{"compound": "CuCd₂GaTe₄", "space_group": "I4̄2m", "method": "B3LYP", "cell volume per atom [A^3/atom]": 33.1}
{"compound": "Sn3As2SeS5", "space_group": "P1", "system": "-1% biaxial strain in the (010) plane", "method": "PET-OMAD-S (machine-learned potential)", "cell volume per atom [A^3/atom]": 24.7}